Calculated properties

AuCo9In2 [Cmmm], at a pressure of 6 GPa by PBE → lattice constant a 5.219 Å, lattice constant b 15.67 Å, lattice constant c 3.700 Å, density 10.50 g/cm³, mean distance to the nearest neighbour 2.572 Å, mean distance from the Co site to its 12 nearest neighbours 2.613 Å